Simulation summary

formula & system & functional & remark & peak cross-section of the O K-edge absorption (1st of 3 peaks) [Mb] & peak cross-section of the O K-edge absorption (2nd of 3 peaks) [Mb] & peak cross-section of the O K-edge absorption (3rd of 3 peaks) [Mb] \\
\hline
low-density amorphous InGaZnO4 (4.75 g/cm³) & O atom (of a hydroxyl; neighbours In at 2.23 Å (which has 5 O), In at 2.26 Å (5 O), Zn at 2.37 Å (4 O); H at 0.966 Å; 0.97 Å from the defect) at interstitial H (charge +1; as a hydroxyl; nearest metals In at 2.7 Å, In at 2.8 Å, Zn at 2.9 Å, In at 3.2 Å and In at 3.6 Å), 1 eV broadening applied, energy calibrant: measured ZnO peak & r²SCAN with a full core hole & not checked against measurements; a learned potential made the glass; includes a lasting rearrangement of the glass & 1.67 & 0.68 & 0.67 \\